{"formula": "amorphous HfO2 surface with F at an areal density of 6.7 atoms/nm²", "case": "surface Hf atom (bonded to 4 O and 2 F, and to O of the adsorbate; 3.3 Å below the adsorbate-free surface's top heavy atom) beside intact adsorbed hexafluoroacetylacetone (enol), 0.84 nm⁻² coverage", "xc": "r2SCAN on r2SCAN+rVV10 geometries", "remark": "one small patch, and a learned potential made the glass; the surface is metastable, as it has a lower form; a bond of the surface opens", "Bader charge of Hf (ground state) [e]": 2.67, "Bader charge of Hf (with the core hole, counting its charge) [e]": 2.82}